O vacancy near the interface of amorphous HfO2 on monolayer WS2, d = 1.1 Å from interface 1 into a-HfO2, local coordination 2 × Hf; HISS (remark: one site in one model; one charge is only metastable; the defect moves or rebonds away from this site; a lower structure may be missing; the same calculation in HSE06 missed its lab check); defect level (+2/+1) above the valence band edge of monolayer WS2: 3.65 eV